Computed values

When SnNiAu (I4/mmm) is calculated with r²SCAN, the average DOS within approximately ±0.2 eV of the Fermi level is 0.640 states/eV per atom.
We ran GGA-PBEsol on a Ge-I(111) slab (9.8 Å film, hydrogen-capped) and found that its slab thickness between the outermost non-H nuclei is 7.279 angstrom and its smallest separation between two non-hydrogen atoms is 2.449 angstrom.
We ran GGA-PBE on an alpha-SnS(010) slab (6.0 Å film) and found that its ionization energy is 5.15 eV. In the lab, SnS (Pnma) shows an ionisation energy of 4.71 eV (single crystal, 300 K, XPS).
We ran DFT-LDA on a Zr2CN(110) slab (P4/mmm) (6.9 Å film) (remark: doubtful) and found that its average DOS within approximately ±0.2 eV of the Fermi level is 0.287 states/eV per atom.
We ran PET-MAD-S 1.6 (machine-learned potential) on Zn substituting for Al in L12 YAl3 (Pm-3m) (1 in 24) and found that its substitution energy E_sub is 0.13 eV.
When a neutral Mo-on-Se antisite (next to 1 Mo and 2 W) in W3MoS5Se3 (Pm) (24-atom cell, from the pure elements) is calculated with GGA-PBEsol (remark: doubtful: it includes the strain energy of another functional's geometry), the formation enthalpy is 5.08 eV.
When a freestanding sheet of BiCaS2F (P4/nmm) (1 layer) is calculated with PBEsol+D3(BJ), the ionization energy is 4.97 eV.
We ran HSE06@PBE on the neutral fluorine interstitial in α-cristobalite SiO2 (P41212) (24-atom cell) and found that its calculated largest energy gap near the Fermi level is 6.231 eV, its calculated E_LUMO − E_HOMO is 1.252 eV, its M_tot per cell is 1 μ_B and its largest local spin magnetic moment μ_spin is 0.177 μ_B. Experiment gives undoped SiO2 (amorphous, fused silica) a band gap of 9.0 eV (298 K).